Computed values

dicobalt hexacarbonyl tert-butylacetylene adsorbed on bare bixbyite Y2O3(111), coverage 0.52 per nm², intact by r2SCAN+rVV10 → shortest bond from adsorbate Co to surface Y 3.20 Å, shortest bond from adsorbate C to surface Y 2.81 Å, shortest bond from adsorbate O to surface Y 2.42 Å, shortest bond from adsorbate C to surface O 1.33 Å, largest change in Co-C bond length on adsorption 0.177 Å, largest change in C-O bond length on adsorption 0.099 Å